PBEsol on HSE06 geometries predicts that the hydrogen–nitrogen complex (H_i–N_O) in HfO2 in Pca21, no. 29 (charge -1, spin 1/2, on the O site with 3 Hf at a mean 2.10 Å, about C1 symmetry, nucleus: Hf with 7 O at 2.06 to 2.22 Å, 3.54 Å from the atom with the most spin) (remark: hardly checked against measurements for such a metal; this charge is never the stable one; the electron may be partly the host's own; the orbital term is left out, and may be large; the isotropic part lacks core polarization) has an A_iso(¹⁷⁷Hf) of 30.1 MHz and a dipolar ¹⁷⁷Hf hyperfine coupling constant T (A∥ = a_iso + 2T) of -1.19 MHz.